{"compound": "intermetallic CaPtPdGa2", "space_group": "P4/nmm, No. 129", "system": "(100) surface, 6.1 Å slab", "method": "PBEsol", "remark": "doubtful", "average DOS within approximately ±0.2 eV of the Fermi level [states/eV per atom]": 0.390}
{"compound": "ScCoTiSi2 (scandium cobalt titanium silicide)", "space_group": "C2/m, No. 12", "method": "HSE06", "average DOS within approximately ±0.2 eV of the Fermi level [states/eV per atom]": 0.287}
{"compound": "intermetallic CoPdNi2", "space_group": "P-6m2, No. 187", "method": "PBEsol", "average DOS within approximately ±0.2 eV of the Fermi level [states/eV per atom]": 1.253, "average electron speed at the Fermi level [10⁵ m/s]": 2.746, "spin polarization near the Fermi level [%]": -71.03, "arithmetic mean of the Voigt and Reuss shear moduli [GPa]": 81.85, "polycrystalline Young's modulus (Hill) [GPa]": 218.4, "elastic tensor component C11 [GPa]": 354.5}
{"compound": "intermetallic Rh3Ni2CuAl6", "space_group": "C2/m, No. 12", "system": "(001) surface, 18.7 Å slab", "method": "r2SCAN+rVV10", "average DOS within approximately ±0.2 eV of the Fermi level [states/eV per atom]": 0.415}
{"compound": "intermetallic TaNbSn", "space_group": "I4mm, No. 107", "system": "(100) surface, 12.3 Å slab", "method": "HSEsol", "average DOS within approximately ±0.2 eV of the Fermi level [states/eV per atom]": 0.407}
{"compound": "HfMoN2 (hafnium molybdenum nitride)", "space_group": "Pnma, No. 62", "system": "(010) surface, 4.5 Å slab", "method": "r2SCAN+SOC", "average DOS within approximately ±0.2 eV of the Fermi level [states/eV per atom]": 0.505}
{"compound": "intermetallic Ta3Mo2", "space_group": "I4/mmm, No. 139", "system": "(110) surface, 4.5 Å slab", "method": "r2SCAN", "remark": "doubtful", "average DOS within approximately ±0.2 eV of the Fermi level [states/eV per atom]": 1.003}
{"compound": "Rh5Al", "space_group": "Cmmm", "system": "(100) surface, 11.3 Å film", "method": "LDA", "average DOS within approximately ±0.2 eV of the Fermi level [states/eV per atom]": 1.344}
{"compound": "Mg4Au2In", "space_group": "R-3m", "system": "(10-11) surface, 7.9 Å film", "method": "HSE06", "remark": "doubtful", "average DOS within approximately ±0.2 eV of the Fermi level [states/eV per atom]": 0.293}
{"compound": "MoNiSi (molybdenum nickel silicide)", "space_group": "Pnma, No. 62", "system": "(001) surface, 10.4 Å slab", "method": "PBEsol", "average DOS within approximately ±0.2 eV of the Fermi level [states/eV per atom]": 0.738}
{"compound": "YScCr2O8 (yttrium scandium chromium oxide)", "space_group": "I-4m2, No. 119", "system": "(100) surface, 10.4 Å slab", "method": "LDA", "average DOS within approximately ±0.2 eV of the Fermi level [states/eV per atom]": 0.442, "spin polarization near the Fermi level [%]": 93.53, "maximum local spin moment [μB]": 1.358}
{"compound": "AuSn2Sb", "space_group": "R-3m", "system": "(11-20) surface, 4.2 Å film", "method": "PBEsol", "average DOS within approximately ±0.2 eV of the Fermi level [states/eV per atom]": 0.466}
{"compound": "Sc2Ir6B (scandium iridium boride)", "space_group": "Fm-3m, No. 225", "system": "(111) surface, 13.8 Å slab", "method": "HSE06", "average DOS within approximately ±0.2 eV of the Fermi level [states/eV per atom]": 0.522}
{"compound": "intermetallic Au2AgIn", "space_group": "I-4m2, No. 119", "system": "(100) surface, 10.2 Å slab", "method": "HSEsol+SOC", "remark": "doubtful", "average DOS within approximately ±0.2 eV of the Fermi level [states/eV per atom]": 0.261}
{"compound": "intermetallic ScAu2Zn", "space_group": "Fm-3m, No. 225", "system": "(110) surface, 4.6 Å slab", "method": "r2SCAN+D3(BJ)-ATM", "average DOS within approximately ±0.2 eV of the Fermi level [states/eV per atom]": 0.577}
{"compound": "intermetallic Nb2WMo8", "space_group": "C2/m, No. 12", "system": "(001) surface, 13.6 Å slab", "method": "r2SCAN+rVV10", "average DOS within approximately ±0.2 eV of the Fermi level [states/eV per atom]": 0.759}
{"compound": "intermetallic W6Mo", "space_group": "C2/m, No. 12", "system": "(110) surface, 8.7 Å slab", "method": "PBEsol", "average DOS within approximately ±0.2 eV of the Fermi level [states/eV per atom]": 0.792}
{"compound": "C2PS3Y6", "space_group": "C2/m, No. 12", "system": "(010) surface, 5.6 Å slab", "method": "r2SCAN+SOC", "average DOS within approximately ±0.2 eV of the Fermi level [states/eV per atom]": 0.271}
{"compound": "intermetallic TaRh2", "space_group": "I4_1/amd, No. 141", "system": "(101) surface, 7.6 Å slab", "method": "r2SCAN+SOC", "average DOS within approximately ±0.2 eV of the Fermi level [states/eV per atom]": 0.697}
{"compound": "Pd3AsSe", "space_group": "C2/m", "method": "r2SCAN+rVV10", "average DOS within approximately ±0.2 eV of the Fermi level [states/eV per atom]": 0.548}
{"compound": "TaMoN (tantalum molybdenum nitride)", "space_group": "R3m, No. 160", "system": "(11-20) surface, 5.9 Å slab", "method": "r2SCAN+SOC", "average DOS within approximately ±0.2 eV of the Fermi level [states/eV per atom]": 0.575}
{"compound": "intermetallic Ti4WRu3", "space_group": "P4/mmm, No. 123", "system": "(110) surface, 4.3 Å slab", "method": "PBEsol", "average DOS within approximately ±0.2 eV of the Fermi level [states/eV per atom]": 0.987}
{"compound": "intermetallic Pt5In", "space_group": "Cmmm, No. 65", "system": "(010) surface, 17.9 Å slab", "method": "optB88-vdW", "average DOS within approximately ±0.2 eV of the Fermi level [states/eV per atom]": 0.943}
{"compound": "intermetallic LaIrAl3", "system": "(100)-oriented film, roughly 9 angstroms thick", "method": "r2SCAN", "remark": "doubtful", "average DOS within approximately ±0.2 eV of the Fermi level [states/eV per atom]": 0.583}